DFT results

La2CoNiC (P4/mmm) was studied in r²SCAN, where its electrons per atom (filled shells, Ni 3d) equals 8.9, its band centre from the Fermi level (filled shells, Ni 3d) equals -1.30 eV, its electrons per atom (filled shells, C 2p) equals 3.3 and its band centre from the Fermi level (filled shells, C 2p) equals -3.03 eV.
Within r2SCAN+rVV10, Li₃BiO(OH)₄·2H₂O (P1̄, #2) is found to have a formation energy of -1.38 eV per atom.
Within r2SCAN+U+rVV10, CrTmCl<sub>6</sub> (C2, monoclinic) is found to have a site moments without 4f moments (Cr) of 2.74 μB.
C<sub>32</sub>H<sub>30</sub>Ag<sub>2</sub>N<sub>4</sub>O<sub>8</sub> (P-1, triclinic) was studied in r2SCAN+rVV10, where its bulk modulus equals 26 GPa.
Within r²SCAN, Ga<sub>4</sub>Ir<sub>5</sub>W (P4/mmm, tetragonal) is found to have a colour CIELAB (L*) of 77, a colour CIELAB (a*) of 3, a colour CIELAB (b*) of 7 and a colour CIELAB (C*) of 8.
SnPbCa<sub>4</sub> (P4/mmm, tetragonal) was studied in r2SCAN with spin–orbit coupling, where its valence spin splitting equals 0.00 meV, its valence spin splitting coefficient α equals 0.00 eV Å, its conduction spin splitting equals 0.00 meV and its conduction spin splitting coefficient α equals 0.00 eV Å.
Within r²SCAN, AgPt<sub>3</sub>Sc<sub>4</sub> (R-3m, rhombohedral) is found to have a wavelength (dip in reflectance) of 440 nm and a reflectance (dip in reflectance) of 20 %.
PaTe<sub>2</sub>At<sub>2</sub> (C2/m, monoclinic) was studied in r2SCAN+rVV10, where its formation energy equals -0.78 eV per atom.
Within r2SCAN+rVV10, Y<sub>4</sub>BCl<sub>6</sub> (Pbam, orthorhombic) is found to have a states at the Fermi level per eV per atom of its element (Y 4d) of 0.81, a states at the Fermi level per eV per atom of its element (B 2p) of 0.064 and a states at the Fermi level per eV per atom of its element (Cl 3p) of 0.036.
Within HSE06, Co2(TeO3)Cl2 (P21/m) is found to have a calculated band gap of 4.12 eV.
PdCo<sub>2</sub>NiTe<sub>6</sub> (R3, rhombohedral) was studied in r²SCAN, where its states at the Fermi level equals 0.49 per eV per atom.
SnFeNb (F-43m, cubic) was studied in r²SCAN, where its log moment slope with log volume equals 2.93 and its hydrostatic bulk modulus equals 130 GPa.
InS (P-6m2, hexagonal) was studied in r2SCAN+rVV10, where its energy above hull equals 14 meV/atom, its cohesive energy equals 3.55 eV/atom and its density equals 4.63 g/cm³. Measurements on InS (orthorhombic, Pnnm) find a density of 5.2 g/cm³ (298 K).
Ga<sub>2</sub>Ir<sub>4</sub>FeMg (P4/mmm, tetragonal) was studied in r²SCAN, where its absorption of a small sphere in water (400 to 700 nm) equals 11 μm²/μm³ and its absorption of a small sphere in water (700 to 1350 nm) equals 4.9 μm²/μm³.
YMnRuC2 (I-4m2) was studied in r²SCAN, where its electrons per atom (filled shells, C 2p) equals 3.3 and its band centre from the Fermi level (filled shells, C 2p) equals -4.59 eV.
NpTlSe<sub>2</sub>Cl (P2<sub>1</sub>/m, monoclinic) was studied in r2SCAN+rVV10, where its mean Bader charge (Tl) equals 0.65 e, its mean Bader charge (Np) equals 1.97 e, its mean Bader charge (Se) equals -0.99 e and its mean Bader charge (Cl) equals -0.66 e.